{"compound": "Cu2MgSiSe3S", "space_group": "Cm", "method": "r2SCAN", "remark": "signs depend on the cell's orientation", "piezoelectric strain coefficient (d31) [pC/N]": -3.1, "piezoelectric strain coefficient (d32) [pC/N]": 2.3, "piezoelectric strain coefficient (d33) [pC/N]": 1.7, "piezoelectric strain coefficient (d35) [pC/N]": 0.6}
{"compound": "Zr2FePdSb2", "space_group": "I-42d", "method": "r2SCAN", "remark": "signs depend on the cell's orientation", "piezoelectric strain coefficient (d14) [pC/N]": 6.9, "piezoelectric strain coefficient (d36) [pC/N]": 13.2}
{"compound": "MnGaAlSe4", "space_group": "I-4", "method": "r2SCAN+rVV10 and HSE06", "remark": "signs depend on the cell's orientation", "piezoelectric strain coefficient (d14) [pC/N]": 2.6, "piezoelectric strain coefficient (d15) [pC/N]": 0.3, "piezoelectric strain coefficient (d31) [pC/N]": -0.9, "piezoelectric strain coefficient (d36) [pC/N]": 5.8}
{"compound": "Cu6TaVTe8", "space_group": "P-4m2", "method": "r2SCAN+rVV10 and r2SCAN", "remark": "signs depend on the cell's orientation", "piezoelectric strain coefficient (d15) [pC/N]": -4.7, "piezoelectric strain coefficient (d31) [pC/N]": -2.3}
{"compound": "AgZnGaSe3", "space_group": "Cm", "method": "r2SCAN+rVV10 and r2SCAN", "remark": "signs depend on the cell's orientation", "piezoelectric strain coefficient (d11) [pC/N]": 2.7, "piezoelectric strain coefficient (d12) [pC/N]": -0.6, "piezoelectric strain coefficient (d13) [pC/N]": -1.9, "piezoelectric strain coefficient (d15) [pC/N]": -1.4, "piezoelectric strain coefficient (d24) [pC/N]": -1.1, "piezoelectric strain coefficient (d26) [pC/N]": -2.1}
{"compound": "LaInTe2", "space_group": "Amm2", "method": "r2SCAN+rVV10 and r2SCAN", "remark": "signs depend on the cell's orientation", "piezoelectric strain coefficient (d15) [pC/N]": -38.1, "piezoelectric strain coefficient (d24) [pC/N]": -13.3, "piezoelectric strain coefficient (d31) [pC/N]": -4.3, "piezoelectric strain coefficient (d32) [pC/N]": -0.9, "piezoelectric strain coefficient (d33) [pC/N]": 7.8}
{"compound": "CdZnS2", "space_group": "Pmn21", "method": "r2SCAN", "remark": "signs depend on the cell's orientation", "piezoelectric strain coefficient (d15) [pC/N]": 6.7, "piezoelectric strain coefficient (d24) [pC/N]": 7.6, "piezoelectric strain coefficient (d31) [pC/N]": 2.6, "piezoelectric strain coefficient (d32) [pC/N]": 3.3, "piezoelectric strain coefficient (d33) [pC/N]": -6.1}
{"compound": "KPrGeSe4", "space_group": "P21", "method": "r2SCAN+rVV10 and r2SCAN", "remark": "signs depend on the cell's orientation", "piezoelectric strain coefficient (d34) [pC/N]": 3.4, "piezoelectric strain coefficient (d36) [pC/N]": -2.2}
{"compound": "Sr9As4S15", "space_group": "R3m", "method": "r2SCAN+rVV10 and r2SCAN", "remark": "signs depend on the cell's orientation", "piezoelectric strain coefficient (d15) [pC/N]": -3.8, "piezoelectric strain coefficient (d22) [pC/N]": -1.3, "piezoelectric strain coefficient (d31) [pC/N]": -2.7, "piezoelectric strain coefficient (d33) [pC/N]": 8.4}
{"compound": "SrCaZnN2", "space_group": "I4mm", "method": "r2SCAN", "remark": "signs depend on the cell's orientation", "piezoelectric strain coefficient (d15) [pC/N]": 3.2, "piezoelectric strain coefficient (d31) [pC/N]": 3.2, "piezoelectric strain coefficient (d33) [pC/N]": -4.3}
{"compound": "BaHgSe2", "space_group": "Pmc21", "method": "r2SCAN+rVV10 and r2SCAN", "remark": "signs depend on the cell's orientation", "piezoelectric strain coefficient (d15) [pC/N]": 23.6, "piezoelectric strain coefficient (d24) [pC/N]": 2.0, "piezoelectric strain coefficient (d31) [pC/N]": 5.2, "piezoelectric strain coefficient (d32) [pC/N]": -4.8, "piezoelectric strain coefficient (d33) [pC/N]": 4.0}
{"compound": "NaLi2AsO4", "space_group": "Pmn21", "method": "r2SCAN", "remark": "signs depend on the cell's orientation", "piezoelectric strain coefficient (d15) [pC/N]": 4.4, "piezoelectric strain coefficient (d24) [pC/N]": 14.7, "piezoelectric strain coefficient (d31) [pC/N]": 7.2, "piezoelectric strain coefficient (d32) [pC/N]": -0.5, "piezoelectric strain coefficient (d33) [pC/N]": -9.8}
{"compound": "MgCd3O4", "space_group": "P-43m", "method": "r2SCAN", "remark": "signs depend on the cell's orientation", "piezoelectric strain coefficient (d14) [pC/N]": 23.1}
{"compound": "potassium strontium carbonate fluoride", "space_group": "P-6m2", "method": "r2SCAN", "remark": "signs depend on the cell's orientation", "piezoelectric strain coefficient (d22) [pC/N]": -9.6}
{"compound": "La3Bi5O12", "space_group": "I-43m", "method": "r2SCAN", "remark": "signs depend on the cell's orientation", "piezoelectric strain coefficient (d14) [pC/N]": 1.1}
{"compound": "Fe3(SO4)2(OH)5·2H2O", "space_group": "P1", "method": "r2SCAN+U+rVV10 and HSE06", "remark": "signs depend on the cell's orientation", "piezoelectric strain coefficient (d31) [pC/N]": 0.9, "piezoelectric strain coefficient (d32) [pC/N]": 0.7, "piezoelectric strain coefficient (d33) [pC/N]": 3.4, "piezoelectric strain coefficient (d34) [pC/N]": 1.2, "piezoelectric strain coefficient (d35) [pC/N]": 7.5, "piezoelectric strain coefficient (d36) [pC/N]": 1.0}